Simulation summary

Ti3NbS8 [P-3m1] was studied in PET-MAD-S 1.6 (machine-learned potential) (remark: doubtful: it includes the strain energy of another functional's geometry), where its mixing enthalpy with respect to P-3m1 TiS2 and P-3m1 NbS2 equals 0.782 meV per atom.